Computed values

When Hf₃NbC₂N₂ (No. 123) is calculated with HSE06, the computed band gap is 0.00 eV.
We ran HSE12s on Cu₃ZnGa₂ (No. 123) and found that its computed band gap is 0.00 eV.
We ran HISS on YLuZrP3 (Cmcm) and found that its computed band gap is 0.00 eV.
We ran evGW0@r2SCAN on Cs₂H₂FBr₃ (No. 42) and found that its computed band gap is 7.12 eV.
When B₂NP (No. 122) is calculated with M08-SO, the computed band gap is 5.83 eV.
When lithium scandate (LiScO₂) (No. 122) is calculated with DD-RSH-CAM, the computed band gap is 8.18 eV.
When LaScF₆ (No. 225) (on the lattice of LaGaF6) is calculated with r2SCAN, the computed band gap is 8.17 eV.
We ran SCAN+rVV10 on Ca₂CdTe₃ (No. 164) and found that its computed band gap is 1.44 eV.